Computed values

optPBE-vdW run on tetragonal Ga2GeTe (I-42d), (001) biaxial strain, ε_∥ = +3%, ε_⊥ = 0 finished: energy difference ΔE with respect to the unstrained lattice = 13.86 meV atom⁻¹, mean in-plane normal stress in the tension-positive convention = 2.491 GPa
DFT (PBEsol) run on trigonal InGaAlAs3 (P3m1), +3% strain along the [0001] axis, no transverse cell relaxation finished: energy difference ΔE with respect to the unstrained lattice = 8.398 meV atom⁻¹, σ_uniaxial (tensile > 0) = 3.554 GPa
SCAN+rVV10 run on γ-P3N5, ε_[100] = -2%, uniaxial finished: energy difference ΔE with respect to the unstrained lattice = 10.76 meV atom⁻¹, σ_uniaxial (tensile > 0) = -19.18 GPa
HSE06 hybrid DFT run on orthorhombic In3GaSbAs3 (Amm2), (100) in-plane biaxial strain of +3.6% finished: energy difference ΔE with respect to the unstrained lattice = 27.72 meV atom⁻¹, mean in-plane normal stress in the tension-positive convention = 3.685 GPa
PET-OMat-S+D3(BJ) (machine-learned potential) run on InGa3Te3Se (P3m1), +1.5% biaxial strain in the (0001) plane, other dimensions held finished: energy difference ΔE with respect to the unstrained lattice = 3.632 meV atom⁻¹, mean in-plane normal stress in the tension-positive convention = 1.263 GPa
MACE-MPA-0 (machine-learned potential) run on monoclinic BaNbP2O8 (C2/m), +2.25% strain along the [100] axis, no transverse cell relaxation finished: energy difference ΔE with respect to the unstrained lattice = 1.902 meV atom⁻¹, σ_uniaxial (tensile > 0) = 1.758 GPa
PET-OMat-S (machine-learned potential) run on rutile GeO2 (P42/mnm), +2% uniaxial strain along [001] finished: energy difference ΔE with respect to the unstrained lattice = 4.447 meV atom⁻¹, σ_uniaxial (tensile > 0) = 7.154 GPa
TM run on trigonal Pd2In3 (P-3m1), (0001) in-plane biaxial strain of -1.6% (remark: doubtful: the k-mesh, or the interpolation on it, may be too coarse) finished: energy difference ΔE with respect to the unstrained lattice = 6.546 meV atom⁻¹, mean in-plane normal stress in the tension-positive convention = -3.514 GPa
r2SCAN meta-GGA run on monoclinic AgTaO3 (C2/m), (010) in-plane biaxial strain of -1.6% finished: energy difference ΔE with respect to the unstrained lattice = 4.481 meV atom⁻¹, mean in-plane normal stress in the tension-positive convention = -3.190 GPa
SevenNet-l3i5 (machine-learned potential) run on In5AlP4Sb2 (P3m1), -1.5% uniaxial strain along [1-100] finished: energy difference ΔE with respect to the unstrained lattice = 1.274 meV atom⁻¹, σ_uniaxial (tensile > 0) = -0.960 GPa
rev-vdW-DF2 run on trigonal HfSSe (P3m1), (0001) in-plane biaxial strain of -4.5% finished: energy difference ΔE with respect to the unstrained lattice = 50.55 meV atom⁻¹, mean in-plane normal stress in the tension-positive convention = -7.817 GPa
r2SCAN meta-GGA run on AlB2P2As (Imm2), +0.5% biaxial strain in the (100) plane finished: energy difference ΔE with respect to the unstrained lattice = 0.689 meV atom⁻¹, mean in-plane normal stress in the tension-positive convention = 1.553 GPa